Simulation summary

When the recoil ejection of SiCl2 from the surface of α-quartz SiO2(0001) with 9.7 geminal silanol groups per nm², after substitution of Cl for OH at 6.3 per nm² (kick along the outward normal to the group SiCl2 as a whole, which has 2 Si-O bonds to the surface and whose Si lies 3.86 Å below the highest atom, 1.44 nm² cell at 0 K, one trajectory after a recoil of 27.9 eV, the departing fragment being the kicked atoms with any ligands that hung on them, less any that have broken away) is calculated with r2SCAN molecular dynamics, the magnetic moment within the departing fragment's atomic spheres at 66.77 fs is 0.29 μB and the magnetic moment within the departing fragment's atomic spheres at 80.27 fs is 0.00 μB.
We ran r2SCAN molecular dynamics on the recoil ejection of HfCl from the surface of (001) face of monoclinic HfO2, reconstructed while bare and then modified by replacing O with 2 Cl at 5.7 per nm² (kick along the outward normal to the group HfCl as a whole, which has 2 Hf-O and 3 Hf-Cl bonds to the surface and whose Hf lies 2.26 Å below the highest atom, 1.06 nm² cell at 0 K, one trajectory after a recoil of 10.42 eV, the departing fragment being the kicked atoms with any ligands that hung on them, less any that have broken away) (remark: may be off, as the trajectory didn't conserve energy well) and found that its magnetic moment within the departing fragment's atomic spheres at 17.04 fs is 0.00 μB, its magnetic moment within the departing fragment's atomic spheres at 38.04 fs is 0.00 μB, its magnetic moment within the departing fragment's atomic spheres at 63.63 fs is 0.00 μB, its magnetic moment within the departing fragment's atomic spheres at 103.21 fs is 0.00 μB, its magnetic moment within the departing fragment's atomic spheres at 161.8 fs is 0.00 μB and its magnetic moment within the departing fragment's atomic spheres at 239.96 fs is 0.00 μB.
We ran r2SCAN molecular dynamics on the recoil ejection of Al(NH2) from the surface of AlN(0001) with NH2 on three in four of the top Al atoms and NH3 on the rest (kick along the outward normal to the group Al(NH2) as a whole, which has 3 Al-N bonds to the surface and whose Al lies 2.42 Å below the highest atom, 1.00 nm² cell at 0 K, one trajectory after a recoil of 13.92 eV, the departing fragment being the kicked atoms with any ligands that hung on them, less any that have broken away) (remark: may be off, as the trajectory didn't conserve energy well) and found that its magnetic moment within the departing fragment's atomic spheres at 372.81 fs is 0.27 μB and its magnetic moment within the departing fragment's atomic spheres at 416.59 fs is 0.25 μB.
We ran r2SCAN molecular dynamics on the recoil ejection of SiI from the surface of hydrogen-terminated silicon (100)-(2×1) with singly capped dimer atoms and 3.4 × 10¹⁴ cm⁻² of iodine in place of hydrogen (kick along the outward normal to the group SiI as a whole, which has 3 Si-Si bonds to the surface and whose Si lies 2.27 Å below the highest atom, 1.18 nm² cell at 0 K, one trajectory after a recoil of 31.27 eV, the departing fragment being the kicked atoms with any ligands that hung on them, less any that have broken away) and found that its magnetic moment within the departing fragment's atomic spheres at 62.62 fs is 0.00 μB, its magnetic moment within the departing fragment's atomic spheres at 72.15 fs is 0.01 μB and its magnetic moment within the departing fragment's atomic spheres at 140.83 fs is 0.56 μB.